First-principles data

## inward diffusion of hydrogen at the Si-terminated (10-11) face of hexagonal MoSi<sub>2</sub>, H overlayer of areal density 9.8 nm⁻² (7 atoms per cell), most weakly held atom penetrating from its optimal site no more than 2.15 Å beneath the surface to its optimal site 2.15 to 4.3 Å beneath it, remainder left adsorbed
RPBE on rescaled rev-vdW-DF2 geometries results
remark: not checked against measurements
overall barrier (without zero-point energy): 0.55 eV

## beta-Ga<sub>2</sub>O<sub>3</sub> (#12), magnesium dopant on a gallium site complexed with a magnesium dopant on a gallium site (Mg<sub>Ga</sub>–Mg<sub>Ga</sub>), charge +1, spin 3/2, on the Ga site with 6 O at a mean 2.00 Å and the Ga site with 6 O at a mean 2.00 Å, about C1 symmetry, nucleus: Ga with 4 O at 1.80 to 1.91 Å, 1.91 Å from the atom with the most spin
HSE06 results
remark: the isotropic part lacks core polarization
principal ⁶⁹Ga hyperfine value (smallest in size): -25.3 MHz
principal ⁶⁹Ga hyperfine value (middle in size): -26.9 MHz
principal ⁶⁹Ga hyperfine value (largest in size): -28.0 MHz

## β-ZrF4(-111), reaction ZrI* + F* + HI(g) → ZrI2* + HF(g) at a top Zr atom (originally bonded to 6 F), 1.80 nm² cell
RPBE//r2SCAN+rVV10 results
remark: not checked against measurements
reaction energy of the ligand's uptake: 1.14 eV

## SiOCN glass (H atomic fraction 11%, model stoichiometry Si<sub>40</sub>O<sub>40</sub>N<sub>18</sub>C<sub>10</sub>H<sub>14</sub>), reaction Si-C + HCl → Si-Cl + H-C of one molecule with one Si-C bond, attack at the Si of one SiO2C2 unit, 1.88 Å bond taken as typical, leaving C attached to 2 H and 2 Si at 106°, 107° and 120° to this bond
r2SCAN+rVV10 results
remark: the glass is a bond-switching model
zero-point correction to the energy of the molecule beside the bond before it reacts (relative to the free gas and the empty glass): 0.06 eV
zero-point correction to the transition-state energy (relative to the free gas and the empty glass): -0.02 eV
zero-point correction to the reaction energy (from the free gas and the empty glass): 0.16 eV

## InP, hydrogen interstitial complexed with an oxygen dopant on a phosphorus site (H<sub>i</sub>–O<sub>P</sub>), q = +1, S = 1/2, approximately C_3v symmetry
r2SCAN on HSE06 geometries results
remark: this charge is never the stable one
net spin on all the H atoms: 0.24 electrons
net spin on all the In atoms: 0.36 electrons
net spin on all the O atoms: 0.07 electrons
net spin on all the P atoms: 0.33 electrons

## hydroxylated (-111) surface of monoclinic ZrO<sub>2</sub> with 4.5 bridging OH groups per nm², O atom (bonded to C; one of 2 alike) of intact adsorbed tricarbonyl(1,3-cyclohexadiene)ruthenium, coverage 0.75 × 10¹⁴ cm⁻²
r2SCAN+rVV10 results
bond length O-C: 1.14 Å
height above the adsorbate-free surface's top heavy atom: 5.3 Å

## baddeleyite-type HfO<sub>2</sub>, silicon dopant on a hafnium site complexed with a silicon dopant on a hafnium site (Si<sub>Hf</sub>–Si<sub>Hf</sub>), μ<sub>tot</sub>(q = -2) = 0 μB, μ<sub>tot</sub>(q = -3) = 1 μB, q = -2 in a metastable atomic configuration
HISS results
remark: a lower electronic state was found; one charge is never the lowest (negative U); the pair isn't bound at some charges; the host also self-traps holes; such values missed their lab check
vertical emission energy if radiative (hole capture at charge -3): 3.67 eV

## θ-Al2O3 (C2/m), Zn migration by the interstitial mechanism, path: the lowest for long-range travel along one line, charge +2
HSE06 results
remark: not checked against measurements
migration barrier: 1.00 eV
migration volume (positive if pressure raises the barrier): -1.1 Å³
slope of the migration barrier with tensile biaxial strain in the (001) plane: -174 meV/%
slope of the migration barrier with tensile strain under uniaxial stress along [100]: -28 meV/%

## W(001)/orthorhombic Hf<sub>0.5</sub>Zr<sub>0.5</sub>O<sub>2</sub>/W(001) stack, Hf atom (bonded to 5 O at 2.10 to 2.23 Å, 1 F at 2.17 Å and 1 W at 3.74 Å; bonded to the added F; 2.6 Å into the orthorhombic Hf0.5Zr0.5O2 from the electrode's outer plane that the polarization points towards) at F on O's site (2.1 Å into the orthorhombic Hf0.5Zr0.5O2 from the electrode's outer plane that the polarization points towards) in a stack
r2SCAN ΔSCF results
remark: atoms' shifts narrowly missed their lab check; one small model of the interface; without the defect, a final state screened by an electron from the metal, up to 1 eV under the poorly screened one; a final state screened by an electron from the metal, up to 1 eV under the poorly screened one; the frozen core made Hf's shifts 21% too large in test molecules
core-level Hf 4f binding-energy shift (relative to the same atom without the defect): 0.12 eV

## surface formed when 13.5 Br atoms per nm² are added to clean Si(100) with p(2×2) dimer buckling, recoil ejection of Br from the surface, outermost Br atom with 1 Br-Si bond to the surface, recoil along the outward surface normal, 1.18 nm² cell, 0 K
r2SCAN molecular dynamics results
remark: this method missed its lab check on differences between elements' cohesive energies; from the kinematics of one elastic head-on hit from behind, so not a sputtering threshold
minimum He ion energy to give the threshold recoil: 29.4 eV
minimum Ne ion energy to give the threshold recoil: 8.29 eV
minimum Ar ion energy to give the threshold recoil: 6.01 eV
minimum Kr ion energy to give the threshold recoil: 5.34 eV
minimum Xe ion energy to give the threshold recoil: 5.68 eV
minimum electron energy to give the threshold recoil: 167 keV

## amorphous Ga-Zn mixed oxide with a molar Ga-to-Zn ratio of 1:1, O atom (bonded to 2 Ga and 1 Zn; 3.01 Å from the defect) at an O vacancy holding two H (charge 0; as two H on metals; the missing O was bonded to 2 Ga and 1 Zn; nearest metals Ga at 1.8 Å, Ga at 2.1 Å, Zn at 2.1 Å, Ga at 3.5 Å and Zn at 3.7 Å)
r2SCAN results
remark: not checked against measurements; a learned potential made the glass; with the core hole its sign may differ
initial-state O 1s binding-energy shift (relative to its element's mean in the defect-free film): 0.47 eV
initial-state O 1s binding-energy shift (relative to the same atom without the defect): 0.21 eV

## bare GaAs(110) surface, surface As atom (bonded to H and 3 Ga; 0.4 Å below the adsorbate-free surface's top heavy atom) beside the adsorbed product of the step MeOH → OMe* + H* (MeOH dissociates at a bond to H), coverage 0.74 × 10¹⁴ cm⁻²
r2SCAN ΔSCF on r2SCAN+rVV10 geometries results
remark: its lab check passed, but had no case like this; its calibration, in a metal, may not carry over; the product may have lower forms
core-level As 3d5/2 binding energy (from the vacuum level of the adsorbate-free surface, calibrated to one measured line): 46.34 eV

## rutile GeO<sub>2</sub>, nitrogen dopant on an oxygen site (N<sub>O</sub>), μ<sub>tot</sub>(q = +5) = 0 μB, μ<sub>tot</sub>(q = +4) = 1 μB, q = +4 in a metastable atomic configuration
HISS results
remark: it has rearranged away from the named sites; the same atoms are lower as another defect; an unsure charge correction; such values missed their lab check
relaxation energy (charge +5, from the geometry of charge +4): 1.71 eV
Huang Rhys factor (charge +5, from the geometry of charge +4): 40
effective phonon energy (charge +5, along the +5/+4 configuration coordinate): 38 meV
effective phonon energy (charge +4, along the +5/+4 configuration coordinate): 43 meV
emission width at 0 K (hole capture at charge +4): 0.67 eV

## GaP, hydrogen interstitial complexed with a magnesium dopant on a gallium site (H<sub>i</sub>–Mg<sub>Ga</sub>), charge -1, spin 1/2, about Cs symmetry, nucleus: P with 4 Ga at 2.35 to 2.37 Å, 2.37 Å from the atom with the most spin
PBEsol on HSE06 geometries results
remark: this charge is never the stable one
net spin on the atom (in its Voronoi cell): 0.062 electrons

## amorphous indium gallium zinc oxide with an atomic ratio of In:Ga:Zn = 1:2:1, random atom, free of defects
r2SCAN ΔSCF results
remark: not checked against measurements; a learned potential made the glass
core-level Ga 2p binding-energy shift (relative to its element's mean in the defect-free film, mean over 16 sites): 0.11 eV
core-level Ga 2p binding-energy shift (relative to its element's mean in the defect-free film, lowest of 16 sites): -0.33 eV
core-level Ga 2p binding-energy shift (relative to its element's mean in the defect-free film, highest of 16 sites): 0.53 eV
scatter (1σ) of the core-level Ga 2p binding-energy shift (over 16 sites): 0.22 eV
core-level Ga 2p binding-energy shift (relative to its element's mean in the defect-free film, mean over the 11 sites where it's bonded to 4 O): 0.13 eV
core-level Ga 2p binding-energy shift (relative to its element's mean in the defect-free film, mean over the 5 sites where it's bonded to 5 O): 0.06 eV

## GaN, scandium dopant on a gallium site complexed with a lithium dopant on a gallium site (Sc<sub>Ga</sub>–Li<sub>Ga</sub>), charge -1, spin 1/2, about C1 symmetry, nucleus: Ga with 4 N at 1.94 to 1.95 Å, 3.51 Å from the atom with the most spin
PBEsol on HSE06 geometries results
quadrupole coupling eQVzz/h of ⁶⁹Ga: 1.48 MHz
net spin on the atom (in its Voronoi cell): -0.001 electrons

## a single Al adatom on monolayer h-BN under 1.5% of biaxial tension
transition-state theory on r2SCAN+rVV10 results
remark: this method missed its lab check on barriers; only a scale, as the barrier is under 3 kT
rate per path of hopping in the easiest direction (25 °C): 5.4e+11 s⁻¹
rate per path of hopping in the easiest direction (100 °C): 7.4e+11 s⁻¹
rate per path of hopping in the easiest direction (250 °C): 1.1e+12 s⁻¹
rate per path of hopping in the easiest direction (400 °C): 1.3e+12 s⁻¹

## MoO2(acac)2 adsorbed on Mo(110) precovered with 5.7 CH3 per nm², 1.75 nm² cell, acac: acetylacetonate
optB88-vdW//rev-vdW-DF2 results
remark: the same calculation in rev-vdW-DF2 missed its lab check on clean surfaces; an adsorbed state may be short-lived
change in adsorption energy from the clean surface (positive if weaker): 1.80 eV

## CH<sub>3</sub>O adsorbate on the Rh(211) slab with a pre-existing adlayer of 1.7 Cp rings/nm², lateral cell area: 1.78 nm²
rev-vdW-DF2 results
remark: this method missed its lab check on clean surfaces; the search may have missed a lower arrangement of the layer
formation energy (against CH4(g), H2O(g) and H2(g)): 0.45 eV

## H<sub>2</sub>O* + Cl* → HCl* + OH* on Al/Cu-terminated θ-CuAl<sub>2</sub>(101)
optB88-vdW//rev-vdW-DF2 results
remark: not checked against measurements
reaction energy (each species adsorbed separately): 0.60 eV

## pristine Ag(111), ordered monolayer of C6H6O (R-OH → RO* + ½ H2, R = phenyl), molecules packed at 3.97 per nm², 2 to a cell
rev-vdW-DF2 results
remark: not checked against measurements
reaction energy per molecule (from the uncoated surface and the gas, negative if favourable): -0.17 eV
reaction energy per area (from the uncoated surface and the gas, negative if favourable): -0.7 eV/nm²
work function of the uncoated surface: 4.79 eV

## La- and F-doped o-HfO<sub>2</sub> (Pca2₁), La on 12.5% of cation sites and F on 6.25% of anion sites, stress-free, one Hf<sub>28</sub>La<sub>4</sub>O<sub>60</sub>F<sub>4</sub> SQS, monodomain, 1 = long axis, 3 = polarization direction with fluorite as the nonpolar reference
LDA results
remark: not checked against measurements
elastic constant C11: 365 GPa
elastic constant C22: 361 GPa
elastic constant C33: 374 GPa
elastic constant C23: 145 GPa
elastic constant C13: 135 GPa
elastic constant C12: 151 GPa

## bare Ru(0001) surface, band of the W-C stretch of C bonded to O and W (2 modes per cell) at the reacting site before the step W(CO)5* → W(CO)4* + CO* (earlier: W(CO)6 dissociates at its bond to CO), A<sub>cell</sub> = 1.0 nm²
rev-vdW-DF2 results
remark: not checked against measurements
infrared intensity (per cell, field normal to the surface): 4.9 km/mol

## one Ag adatom at the triangular-microfaceted B step of the Zn(0001) surface
transition-state theory on r2SCAN+rVV10 results
remark: this method missed its lab check on barriers; only a scale, as the barrier is under 3 kT
rate per path of descending the step by a hop (25 °C): 9.5e+10 s⁻¹
rate per path of descending the step by a hop (100 °C): 1.7e+11 s⁻¹
rate per path of descending the step by a hop (250 °C): 3.2e+11 s⁻¹
rate per path of descending the step by a hop (400 °C): 4.5e+11 s⁻¹